## beta-bismuth monoiodide, +0.75% uniaxial strain along [100]
PBE+D3(BJ) results
longest distance from I to its first shell of neighbours: 3.129 Å
mean transverse strain: -0.259 %

## WPCl, freestanding sheet, +4% biaxial strain in its plane
DFT (PBE) results
remark: without LO-TO splitting
highest zone-center phonon: 347 cm-1

## GaNO$_{4}$ (P3$_{1}$21)
HSE06@PBE results
calculated smallest direct gap: 6.535 eV

## VRuSi (P31m), on the lattice of WRuSi
r²SCAN+rVV10 results
spin polarisation near the Fermi level: 36.44 %
largest spin moment on one atom: 0.850 μB

## Ni$_{4}$SiGe$_{3}$ (Pm)
DFT (PBE) results
volume: 13.4 Å³/atom

## CsRbSc2Se4 (C2/m), -0.5% uniaxial strain along [001]
DFT (PBE) results
hole mass (harmonic mean over directions): 0.398 m_e
energy relative to the unstrained cell: 0.140 meV/atom
uniaxial stress, positive in tension: -0.279 GPa

## MoSSe, freestanding sheet, +3% biaxial strain in its plane
GFN1-xTB (tight binding) results
remark: without LO-TO splitting
highest zone-center phonon: 357 cm-1

## BiSb$_{3}$Se$_{2}$Te$_{4}$ (Imm2)
BLYP results
density of states within about 0.2 eV of the Fermi level: 0.594 states/eV per atom